Computed values

Crystal  Symmetry  experiment  Functional  Result
trigonal AgCoIrO6  #163  -  r2SCAN+U  mean Ag Bader volume 14.3 Å³; mean Co Bader volume 6.9 Å³; mean Ir Bader volume 10.3 Å³; mean O Bader volume 11.2 Å³
IrSn4  Ccce  -  r2SCAN  mean interband ε″ (800–2500 nm) 37
orthorhombic Sr2MgHfS5  #36  -  r2SCAN shifted to the HSE06 gap  refractive index n along [100] at λ = 589 nm 2.53; n_b(589 nm) 2.51; index of refraction along c at a wavelength of 589 nm 2.37
orthorhombic SrCaPtAg  #38  -  r2SCAN  C11 75.1 GPa; C12 36.7 GPa; C13 43.8 GPa; C22 63.8 GPa; C23 28.2 GPa; C33 80.1 GPa
NaLiBrCl  P63mc  -  r2SCAN+rVV10  electric field gradient (EFG) V_zz at sodium nuclei 0.41 ×10²¹ V/m²; quadrupole asymmetry parameter for sodium 0.00; Na quadrupolar coupling constant C_Q (absolute value) 1.04 MHz; highest Na NQR frequency 0.520 MHz; electric field gradient (EFG) V_zz at lithium nuclei -0.106 ×10²¹ V/m²; quadrupole asymmetry parameter for lithium 0.00
tetragonal CuAuGa4  #123  -  r2SCAN  computed band gap 0.00 eV
monoclinic C10H18CdO9  #15  -  HSE06  computed E_g^dir 5.16 eV; computed band gap with SOC 5.12 eV
monoclinic Cs5NaBr6  #12  -  r2SCAN+rVV10  VB1–VB2 splitting 0.00 eV
monoclinic AlPO4  #5  AlPO4 (berlinite, P3121): bulk modulus 36 GPa (single crystal, isothermal, pressure derivative assumed 4, static compression)  r2SCAN  band gap pressure coefficient 93.2 meV/GPa; computed band gap volume deformation potential -0.99 eV; computed volume deformation potential of the minimum direct band gap -0.91 eV; bulk modulus −V(∂P/∂V) 10.6 GPa
RbScHBP2O9  P-1  -  r2SCAN  Sc quadrupolar coupling constant C_Q (absolute value) 8.27 MHz; highest Sc NQR frequency 1.73 MHz; electric field gradient (EFG) V_zz at hydrogen nuclei 4.10 ×10²¹ V/m²; quadrupole asymmetry parameter for hydrogen 0.11; H quadrupolar coupling constant C_Q (absolute value) 0.283 MHz; highest H NQR frequency 0.220 MHz
monoclinic La6Cu6O17  #12  -  r2SCAN  C44 74.3 GPa; C55 36.6 GPa; C66 44.3 GPa; C15 4.1 GPa; C25 8.2 GPa; C35 9.6 GPa
NbVO4  C2  -  r2SCAN+U  opposite-spin valence band edge below the VBM 2.46 eV; onset of opposite-spin states above the bottom of the conduction band 0.03 eV
rhombohedral BiInO3  #161  -  r2SCAN  electron effective mass in the ab plane 1.4 m_e; m_e*[001] 0.80 m_e
orthorhombic BaBi2Se4  #63  -  r2SCAN+rVV10  electric field gradient (EFG) V_zz at barium nuclei 7.38 ×10²¹ V/m²; quadrupole asymmetry parameter for barium 0.03; Ba quadrupolar coupling constant C_Q (absolute value) 42.1 MHz; highest Ba NQR frequency 21.1 MHz; electric field gradient (EFG) V_zz at bismuth nuclei -13.9 ×10²¹ V/m²; quadrupole asymmetry parameter for bismuth 0.09
tetragonal CaPt2Al2  #129  -  r2SCAN  atomic volume 18.5 Å3/atom
Zr2Ni2Ge  P4/mbm  -  r2SCAN  Ge 4p PDOS per atom integrated over occupied states 3.1; DOS-weighted average of E − E_F over occupied Ge 4p states -3.44 eV
hexagonal Y4MnOSe6  #186  -  r2SCAN  average partial charge on yttrium by Bader partitioning 2.02 e; average partial charge on manganese by Bader partitioning 1.12 e; average partial charge on oxygen by Bader partitioning -1.46 e; average partial charge on selenium by Bader partitioning -1.29 e
tetragonal CoGaRhO4  #91  -  r2SCAN+U  Co 3d PDOS per atom integrated over occupied states 7.2; cobalt 3d band centre (filled states only, valence band top at zero) -3.41 eV; Ga 4s PDOS per atom integrated over occupied states 0.5; gallium 4s band centre (filled states only, valence band top at zero) -6.76 eV; Ga 4p PDOS per atom integrated over occupied states 0.7; gallium 4p band centre (filled states only, valence band top at zero) -5.53 eV
rhombohedral SrAuAl4Ge2  #166  -  r2SCAN  Au 5d PDOS per atom integrated over occupied states 9.5; DOS-weighted average of E − E_F over occupied Au 5d states -6.39 eV; Al 3p PDOS per atom integrated over occupied states 2.1; DOS-weighted average of E − E_F over occupied Al 3p states -4.05 eV; Ge 4s PDOS per atom integrated over occupied states 1.4; DOS-weighted average of E − E_F over occupied Ge 4s states -8.51 eV
NaPuMoO4(SO4)  I-4  -  r2SCAN+U  absolute value of the spin moment μ_S at the Pu site (SOC included) 4.28 μB; total spin magnetic moment with spin-orbit coupling 4.84 μB per formula unit
orthorhombic Mg5Pt6Ag  #71  -  r2SCAN  mean interband ε″ (800–2500 nm) 17
monoclinic CaHf(AsO4)2  #12  -  r2SCAN  C44 58.7 GPa; C55 49.8 GPa; C66 33.1 GPa; C15 23.9 GPa; C25 18.9 GPa; C35 8.6 GPa
tetragonal Ti2IrPd  #123  -  r2SCAN  Ti 3d PDOS per atom integrated over occupied states 2.8; DOS-weighted average of E − E_F over occupied Ti 3d states -2.24 eV; Ir 5d PDOS per atom integrated over occupied states 8.0; DOS-weighted average of E − E_F over occupied Ir 5d states -3.32 eV; Pd 4d PDOS per atom integrated over occupied states 9.1; DOS-weighted average of E − E_F over occupied Pd 4d states -4.13 eV
cubic HfZrFeCu  #216  -  r2SCAN  imaginary part of the interband dielectric function at 3 eV 13; imaginary part of the interband dielectric function at 5 eV 10